DFT results

At the r2SCAN ΔSCF on r2SCAN+rVV10 geometries level, a Zr atom (bonded to 4 N) of gaseous tetrakis(dimethylamido)zirconium (Zr(NMe2)4) (isolated molecule) (remark: its lab check passed, but lacked some of these elements; less sure for a transition metal in a compound) shows a Zr 3d5/2 core-level shift with respect to Zr bound to 4 Cl atoms in gaseous ZrCl4 of -4.13 eV, an initial-state Zr 3d5/2 chemical shift referenced to Zr bonded to 4 Cl atoms in the free ZrCl4 molecule of -3.69 eV and a final-state relaxation contribution to the Zr 3d5/2 chemical shift from zirconium bonded to 4 chlorine atoms in the free ZrCl4 molecule of -0.44 eV.

According to HSE06 ΔSCF on r2SCAN+rVV10 geometries, a Zr atom (bonded to O and 11 C) of gaseous methoxo(methyl)bis(methylcyclopentadienyl)zirconium (Zr(MeCp)2Me(OMe)) (isolated molecule) (remark: its lab check passed, but lacked some of these elements; less sure for a transition metal in a compound) has a Zr 3d5/2 core-level shift with respect to Zr bound to 4 Cl atoms in gaseous ZrCl4 of -3.72 eV.

At the HSE06 ΔSCF on r2SCAN+rVV10 geometries level, a Zr atom (in C12H33N4Zr; bonded to 4 N, and to O of the surface) of reacted Zr(NEtMe)4 (turned into C12H33N4Zr (with H from the slab, on O)) on α-quartz SiO2(0001) with 9.7 geminal silanols per nm² (coverage 0.70 per nm²) (remark: not checked against measurements; other products may be lower; less sure for a transition metal in a compound) shows a core-level Zr 3d5/2 binding-energy shift (relative to Zr bonded to 4 N in gaseous Zr(NEtMe)4) of 0.56 eV.

According to PBEsol ΔSCF on r2SCAN+rVV10 geometries, a surface Zr atom (bonded to 6 O and H, and to C of the adsorbate; 1.5 Å below the adsorbate-free surface's top heavy atom) beside intact adsorbed Hf(NEtMe)4 on pristine (-111) facet of m-ZrO2 (coverage 0.75 per nm²) (remark: its lab check passed, but had no case like this; less sure, as electrons probably drifted into a level that the hole pulls down; less sure for a transition metal in a compound) has a Zr 3d5/2 binding energy shift relative to the substrate peak of -0.12 eV.

According to r2SCAN ΔSCF on r2SCAN+rVV10 geometries, a Zr atom (bonded to 4 Cl, and to 2 O of the surface) of intact adsorbed ZrCl4 on amorphous HfO2 with 6.7 OH groups/nm² (coverage 0.84 per nm²) (remark: not checked against measurements; one small patch, and a learned potential made the glass; a bond of the surface opens; less sure for a transition metal in a compound) has a Zr 3d5/2 core-level shift with respect to Zr bound to 4 Cl atoms in gaseous ZrCl4 of -2.59 eV, an initial-state Zr 3d5/2 chemical shift referenced to Zr bonded to 4 Cl atoms in the free ZrCl4 molecule of -1.46 eV and a final-state relaxation contribution to the Zr 3d5/2 chemical shift from zirconium bonded to 4 chlorine atoms in the free ZrCl4 molecule of -1.13 eV.

According to PBEsol ΔSCF on r2SCAN+rVV10 geometries, a Zr atom (bonded to 4 Cl, and to F and O of the surface) of intact adsorbed ZrCl4 on amorphous Al2O3 with 7.2 F atoms/nm² (coverage 0.90 per nm²) (remark: not checked against measurements; one small patch, and a learned potential made the glass; the surface is metastable, as it has a lower form; a bond of the surface opens; less sure for a transition metal in a compound) has a Zr 3d5/2 core-level shift with respect to Zr bound to 4 Cl atoms in gaseous ZrCl4 of -0.59 eV.

At the PBEsol ΔSCF on r2SCAN+rVV10 geometries level, a Zr atom (bonded to 12 C) of gaseous bis(cyclopentadienyl)dimethylzirconium (ZrCp2Me2) (isolated molecule) (remark: its lab check passed, but lacked some of these elements; less sure for a transition metal in a compound) shows a Zr 3d5/2 core-level shift with respect to Zr bound to 4 Cl atoms in gaseous ZrCl4 of -3.30 eV.

According to HSE06 ΔSCF on r2SCAN+rVV10 geometries, a Zr atom (bonded to 4 Cl, and to 2 Si of the surface) of intact adsorbed ZrCl4 on bare Si(100) slab with p(2×2) dimer buckling (coverage 0.85 per nm²) (remark: not checked against measurements; partly dissociated, with a bond stretched by over 18%; at best metastable, as a reacted form is lower; less sure, as electrons probably drifted into a level that the hole pulls down; less sure for a transition metal in a compound) has a Zr 3d5/2 core-level shift with respect to Zr bound to 4 Cl atoms in gaseous ZrCl4 of -3.59 eV.